Computed values

When SrCaAgGe (F4̄3m) is calculated with r2SCAN, the real relative permittivity (n² − k²) at 633 nm is -2.7 and the ε2 at 633 nm is 20. We ran r2SCAN on BaMg₂AgAu₄ (R3̄m) and found that its real relative permittivity (n² − k²) at 633 nm is -14 and its ε2 at 633 nm is 22. When La₅PtZn₂ (Pbam) is calculated with r2SCAN, the real relative permittivity (n² − k²) at 633 nm is -9.7 and the ε2 at 633 nm is 22. We ran r2SCAN on YGaSn₂ (P4/mmm) and found that its real relative permittivity (n² − k²) at 633 nm is -19 and its ε2 at 633 nm is 27. When PaRu3Ga2 (P-3m1) is calculated with r2SCAN, the real relative permittivity (n² − k²) at 633 nm is 11 and the ε2 at 633 nm is 22. When TiRhZnAl (F4̄3m) is calculated with r2SCAN, the real relative permittivity (n² − k²) at 633 nm is 1.2 and the ε2 at 633 nm is 29. We ran r2SCAN on YPd₂Au₅ (Pbam) and found that its real relative permittivity (n² − k²) at 633 nm is -4.3 and its ε2 at 633 nm is 16. We ran r2SCAN on Ba₂CdAl₇ (P4̄m2) and found that its real relative permittivity (n² − k²) at 633 nm is 3.6 and its ε2 at 633 nm is 33. When LaScCu₃ (Cmcm) is calculated with r2SCAN, the real relative permittivity (n² − k²) at 633 nm is -11 and the ε2 at 633 nm is 9.9. When LaYNi₂Al₄ (Amm2) is calculated with r2SCAN, the real relative permittivity (n² − k²) at 633 nm is -0.39 and the ε2 at 633 nm is 22. We ran r2SCAN on Ca₂Rh₂As (C2/c) and found that its real relative permittivity (n² − k²) at 633 nm is -0.89 and its ε2 at 633 nm is 17. We ran r2SCAN on Ti2Pd5Cu (I4/mmm) and found that its real relative permittivity (n² − k²) at 633 nm is 1.5 and its ε2 at 633 nm is 48. We ran r2SCAN+rVV10 on La₄GeBiSe₂ (P2/m) and found that its real relative permittivity (n² − k²) at 633 nm is 6.6 and its ε2 at 633 nm is 6.9. When Zr₃Ir₂AuZn₃ (P6̄2m) is calculated with r2SCAN, the real relative permittivity (n² − k²) at 633 nm is 6.0 and the ε2 at 633 nm is 24. When SrPd₆Bi₄ (P6̄m2) is calculated with r2SCAN, the real relative permittivity (n² − k²) at 633 nm is -5.9 and the ε2 at 633 nm is 12. When Cu₆ScO₈Cl (Fm3̄m) is calculated with r2SCAN, the real relative permittivity (n² − k²) at 633 nm is 6.2 and the ε2 at 633 nm is 5.5.